Simulation summary

Calculations on BaCo(SeO3)2 in C2/c with r2SCAN+U yield a mean electron effective mass of 8.00 electron masses.
With r2SCAN+rVV10, we obtain for Ba3GaS4Cl in Pnma a mean electron effective mass of 0.75 electron masses.
Calculations on Ba2CeAlS5 in Cmc21 with r2SCAN+rVV10 yield a mean electron effective mass of 0.60 electron masses.
Calculations on Cu2Ti3O8 in C2/m with DFT-r2SCAN yield a mean electron effective mass of 4.40 electron masses.
Calculations on Ba2InGaO5 in Cmc21 with DFT-r2SCAN yield a mean electron effective mass of 0.37 electron masses.
Calculations on Rb2Pt3US6 in Fmmm with DFT-r2SCAN yield a mean electron effective mass of 2.00 electron masses.
With DFT-r2SCAN, we obtain for Sr4MgFe2O6S2 in P-4m2 a mean electron effective mass of 17.00 electron masses.
With DFT-r2SCAN, we obtain for Rb2ReF6 in P-3m1 a mean electron effective mass of 31.00 electron masses.
With DFT-r2SCAN, we obtain for K2Cd(O2)(SeO4)2 in P-1 a mean electron effective mass of 48.00 electron masses.
With r2SCAN+rVV10, we obtain for NaAgHgCl4 in Imma a mean electron effective mass of 0.35 electron masses.
With r2SCAN+rVV10, we obtain for K3TlBr6 in P21/c a mean electron effective mass of 1.70 electron masses.
Calculations on strontium hydroxide iodide in C2/m with DFT-r2SCAN yield a mean electron effective mass of 0.34 electron masses.